| compound | symmetry | theory | volume [Å³ per atom] |
|---|---|---|---|
| Nb-Mo compound NbMo | Cmmm, orthorhombic | SCAN | 16.6 |